Calculated properties

## gaseous CrO2Me2, name: dimethyldioxochromium
binary-encounter-Bethe (BEB) theory on Hartree-Fock orbitals with an ωB97M-V threshold results
remark: not checked against measurements; its ionization threshold is unsure; Hartree-Fock's electronic state may differ from DFT's
12 eV total electron ionisation (EI) cross-section: 0.134 Å²
15 eV total electron ionisation (EI) cross-section: 0.795 Å²
20 eV total electron ionisation (EI) cross-section: 2.91 Å²
30 eV total electron ionisation (EI) cross-section: 6.46 Å²
50 eV total electron ionisation (EI) cross-section: 9.85 Å²
70 eV total electron ionisation (EI) cross-section: 10.9 Å²

## (0001) face of ruthenium with 25% of its hcp hollows filled by oxygen in a 2×2 superstructure, surface Ru atom (bonded to H and 9 Ru; 1.2 Å below the adsorbate-free surface's top heavy atom; one of 2 alike) beside intact adsorbed Ta(NMe2)5, adsorbed at an areal density of 0.99/nm²
r²SCAN+rVV10 results
bond distance R(Ru–H): 1.97 Å
shortest Ru-Ru bond distance: 2.57 Å
length of the longest ruthenium–ruthenium bond: 2.71 Å

## Sn-substituted perovskite SrTiO₃ (2 Sn on Ti sites per 8 formula units), one quasi-random cell, stress-free, space group Cmc21
r²SCAN+rVV10 results
remark: not checked against measurements; its symmetry isn't settled
mean strontium–ligand distance: 2.723 Å
shortest Sr bond length: 2.480 Å
Sr-site ECoN: 10.6
maximum displacement of strontium atoms from their ideal sites: 0.13 Å
mean tin–ligand distance: 2.033 Å
shortest Sn bond length: 2.008 Å

## Al (space group Fm-3m, no. 225), (111) cleavage through a layer of interstitial H, hydrogen sheet concentration 7.26/nm², equivalent to 1 in every 2 primitive planar cells, neutral supercell, split at an interlayer distance of 2.30 Å
r2SCAN meta-GGA results
traction at a rigid opening displacement of 0.25 Å: 7.78 GPa
traction at a rigid opening displacement of 0.4 Å: 8.68 GPa
traction at a rigid opening displacement of 0.45 Å: 8.61 GPa
traction at a rigid opening displacement of 0.65 Å: 7.50 GPa
traction at a rigid opening displacement of 0.9 Å: 5.99 GPa
traction at a rigid opening displacement of 1.4 Å: 3.97 GPa

## amorphous oxide with a metal composition of In:Ga:Zn = 2:2:1, O atom (of a hydroxyl; neighbours Zn at 2.00 Å (which has 4 O), Ga at 2.01 Å (6 O), In at 2.31 Å (6 O); H at 0.975 Å; 0.98 Å from the defect) at interstitial H (charge -1; as a hydroxyl; nearest metals Ga at 2.4 Å, In at 2.4 Å, Zn at 2.5 Å, Zn at 2.7 Å and In at 3.1 Å)
r²SCAN ΔSCF results
remark: a learned potential made the glass; metals trap two of the electrons, and in HSE06 such forms are almost never as stable as charge +1; includes a lasting rearrangement of the glass; without the cell's charged background, about 0.2 eV higher per unit of positive charge
O 1s core-level binding energy shift relative to the O average in the defect-free film: 1.22 eV

## V (space group Im-3m, no. 229), O at a vacancy trap site
RPBE on rescaled r²SCAN geometries results
remark: not checked against measurements; run without spin, though r2SCAN would give the crystal moments
log₁₀ cv for 50% O trapping at 100 °C (cv in vacancies per host atom): -6.7
log₁₀ cv for 50% O trapping at 400 °C (cv in vacancies per host atom): -3.8
log₁₀ cv for 50% O trapping at 800 °C (cv in vacancies per host atom): -2.5

## surface reaction CH₃O(ads) → HCHO(ads) + H(ads) on the Mo/N-terminated (001) plane of β-Mo₂N
rev-vdW-DF2 results
remark: this method missed its lab check
Ea from the adsorbed reactant: 0.73 eV

## bare TiSi₂(001) in the C54 phase, reaction MoO2Cl2 → MoO2Cl2* (between the inhibitors) at a full inhibitor layer of pyridine (bound by pyridine → C5H4N* + H*; 3.8 per nm²), 1.57 nm² periodic slab model
rev-vdW-DF2//r²SCAN+rVV10 results
remark: not checked against measurements; a lower path may exist; the slab has a lower form; the top may be a constrained point on the way into the layer
ETS − E(separated reactants): -0.84 eV

## InGaZnO₄ in a low-density amorphous state at 5.24 g/cm³, In atom (bonded to 6 O; 3.74 Å from the defect) at interstitial H (charge -1; as H on metal; nearest metals Ga at 1.6 Å, Zn at 1.8 Å, Ga at 3.0 Å, Zn at 3.2 Å and Ga at 3.3 Å)
r2SCAN meta-GGA results
remark: such values missed their lab check, which had only other elements; a learned potential made the glass; usually not the lowest form at this charge
C_Q(¹¹⁵In): 124 MHz
η (EFG): 0.47

## pristine W(110), one impact of a neutral 50 eV Ar atom, perpendicular incidence, nominal impact point 0.1 Å from the topmost W, incidence axis 0.10 Å from W in the top layer and 1.48 Å from W 2.1 Å below that layer, Ts = 0 K, depth zero at the host's topmost atom and increasing into the bulk
r²SCAN molecular dynamics results
remark: one trajectory, not a mean
E_kin,proj(t = 0.8 fs): 50.02 eV
E_kin,proj(t = 5 fs): 49.99 eV
E_kin,proj(t = 9.2 fs): 49.89 eV
E_kin,proj(t = 13.4 fs): 49.00 eV
E_kin,proj(t = 17.7 fs): 38.55 eV
E_kin,proj(t = 21.8 fs): 2.98 eV

## Co(0001) with an adatom, reaction Co(tfac)* → Co(tfac)(g) (tfac = trifluoroacetylacetonate) at the added Co atom (originally bonded to 3 Co), 1.31 nm² cell
rev-vdW-DF2//r²SCAN+rVV10 results
remark: not checked against measurements
etch product desorption energy: 3.12 eV

## PH3 adsorbed on Si-terminated tetragonal MoSi2(112)
detailed balance with unit sticking on rev-vdW-DF2 results
remark: this method missed its lab check on binding energies
log10 of the desorption rate constant in s⁻¹ at 200 °C: 9.6
log10 of the desorption rate constant in s⁻¹ at 300 °C: 10.5
log10 of the desorption rate constant in s⁻¹ at 400 °C: 11.1

## OH/H-terminated Ge(100)-(2×1) (one of each per dimer, all OH on the same side of the dimer row), band of the skeletal bend at Mo bonded to Cl and three O (mixed with the skeletal bend at Ge bonded to three Ge and O; the lower in wavenumber of 2 such; one mode per cell) at the reacting site after the step O-H* + MoO2Cl2 → O-MoO2Cl* + HCl, slab model with a cell area of 1.3 nm²
r²SCAN+rVV10 results
remark: not checked against measurements; this method's intensities are noisy on Si and Ge, and weak ones by twofold or more; the product may have lower forms
IIR per cell (E ⊥ surface): 0.0 km/mol

## α-cristobalite SiO2(101) with 4.9 single silanols per nm², Hf atom (in C8H22HfN3; bonded to 3 N, and to 2 O of the surface) of the adsorbed product of the step O-Hf(NEt2)3* + NH3 → O-Hf(NH2)(NEt2)2* + HNEt2 (earlier: Hf(NEt2)4 binds at O-H and loses NEt2 as HNEt2), coverage 0.61 per nm²
HSE06 ΔSCF on r²SCAN+rVV10 geometries results
remark: not checked against measurements; the product may have lower forms; less sure for a transition metal in a compound
core-level Hf 4f7/2 binding-energy shift (relative to Hf bonded to 4 N in gaseous Hf(NEt2)4): 0.94 eV

## gas-phase reaction GeH3(NHMe) → GeH4 + HN=CH2
ωB97M-V//PBE0-D3(BJ) results
remark: not checked against measurements
ΔH(298 K) of reaction: 99.3 kJ mol⁻¹
ΔG (298 K, 1 bar): 61 kJ mol⁻¹
ΔG (500 K, 1 bar): 35 kJ mol⁻¹
ΔG (700 K, 1 bar): 9 kJ mol⁻¹

## scission of surface-bound Al(CH₃)₂Cl₂ into surface-bound Al(CH₃)Cl₂ and CH₃ on the Al/Rh termination of RhAl(110)
r²SCAN+rVV10//rev-vdW-DF2 results
remark: the same calculation in rev-vdW-DF2 missed its lab check
Ea from the adsorbed reactant: 0.02 eV

## Y on Si's site in a stack of amorphous SiO2 between Ru(0001) electrodes with 1.1 more O per nm², 2.6 Å from the electrode's outer plane at interface 1, at a site bonded to 4 O, 10.5×10¹³ per cm²
GGA-PBEsol results
remark: one site in one model; another form of the defect shifts it differently; only its sign was checked against measurements
shift of the metal/oxide barrier for electrons (positive toward higher effective work function): 0.61 eV

## gaseous [(InBr3)2]⁺, doublet, rearranged, cation of: indium tribromide dimer
ωB97X-D3(BJ) results
lowest Hirshfeld atomic spin density among the Br atoms: 0.00
maximum Hirshfeld net spin (α − β) at any one bromine centre: 0.55

## pseudomorphic W on Ta(110), 1 monolayer
r²SCAN+rVV10 results
electron work function: 4.84 eV
closest film–substrate contact to Ta, first film layer: 2.67 Å
mean Bader charge per first-layer atom: -0.35 e
size of the outermost atomic layer's Hirshfeld spin moment, per atom: 0.00 μB
surface-layer d-band centre with respect to the Fermi level: 0.44 eV

## pyrrole adsorbed on bare α-Al2O3(0001), 0.73 intact molecules per nm²
r²SCAN+rVV10 results
Bader charge on the adsorbate (net, positive for electron loss): 0.04 e
vacuum level shift ΔE_vac due to adsorption: -0.20 eV

## Si–O bond cleavage in Si(OH)F₂-OSi(OH)₃ (a cluster model of SiO₂) by OH⁻ in aqueous solution, associative pathway, 3 additional explicit waters, etchant concentration 1 mol/L
ωB97M-V/C-PCM//B3LYP-D4 results
remark: this method missed its lab check
complexation free energy at 25 °C (reactant complex minus separated reactants): -56.6 kJ mol⁻¹
ΔG_TS1 referenced to the separate reactants (Si–O bond making and H transfer, T = 25 °C): -18.2 kJ mol⁻¹
Gibbs free energy change for forming the intermediate adduct from the separated reactants at 25 °C: -74.1 kJ mol⁻¹
ΔG(isolated reactants → transition state 2) for cleavage of the Si–O bond at 25 °C: -17.5 kJ mol⁻¹
ΔGPC relative to isolated reactants (T = 25 °C): -63.8 kJ mol⁻¹

## gas-phase SnFCl₂ fragmenting into SnFCl and atomic chlorine
CCSD(T)//ωB97X-D3(BJ) results
remark: not checked against measurements
bond dissociation energy D_0: 1.65 eV

## diamond cubic Si (space group Fd-3m, no. 227), single vacancy, charge +1, spin 1/2, about D2d symmetry, nucleus: Si with 3 Si at 2.34 to 2.40 Å, with the most spin, mean of 4 alike
r²SCAN on HSE06 geometries results
remark: the ground state is unsure; may not be the lowest state of this charge; not fully relaxed; not the lowest state that a search found; the isotropic part lacks core polarization
²⁹Si a_iso: -133 MHz
b(²⁹Si) (A∥ = a + 2b): -17.2 MHz

## Cu adatom on Nb(110)
r²SCAN+rVV10 results
distance to the closest Nb atom at the energetically most favorable site: 2.57 Å
vertical distance above the outermost atom of the clean surface, at the minimum-energy site: 1.92 Å
atoms-in-molecules (AIM) charge at the lowest-energy site: -0.46 e
absolute Hirshfeld spin moment of the adatom at its most stable site: 0.00 μB